Simulation summary

amorphous HfO2 with 6.7 OH per nm², after replacing 3.3 OH per nm² by F, reaction OH(surface) + 1/2 F2(g) → F(surface) + 1/2 O2(g) + 1/2 H2(g), 1.20 nm² cell
functional: r²SCAN+rVV10
remark: not checked against measurements; a rebuilt layer, which a real surface needn't reach; one patch of a glass that a learned potential made
avg. reaction energy, zero to current coverage: -0.87 eV

H-terminated Si(110) surface, one H atop each top Si atom, after F substitution of 7.2 H nm⁻², reaction H(surface) + HF(g) → F(surface) + H2(g), surface unit cell of 1.25 nm²
functional: RPBE//r²SCAN+rVV10
remark: r2SCAN+rVV10 missed its lab check on metals
avg. reaction energy, zero to current coverage: -0.78 eV
interval-averaged reaction energy (coverage from 4.8/nm² to the current coverage): -0.71 eV

reorganized amorphous Si$_{3}$N$_{4}$ surface with NH$_{2}$ and NH terminations after displacement of 0.9 NH$_{2}$ nm⁻² by Cl, reaction NH2(surface) + 1/2 Cl2(g) → Cl(surface) + 1/2 N2(g) + H2(g), surface unit cell of 1.16 nm²
functional: HSE06//r²SCAN+rVV10
remark: not checked against measurements; its edge-sharing tetrahedra may be unusually reactive; one patch of a glass that a learned potential made
avg. reaction energy, zero to current coverage: -0.43 eV

copper (110) surface, bare before adsorption, with 16.7 × 10¹⁴ O atoms/cm² adsorbed, reaction H2O(g) → O(surface) + H2(g), surface unit cell of 0.72 nm²
functional: RPBE//r²SCAN+rVV10
remark: r2SCAN+rVV10 missed its lab check; a rebuilt layer, which a real surface needn't reach; r2SCAN+rVV10's magnetism here may be an artefact
avg. reaction energy, zero to current coverage: 1.36 eV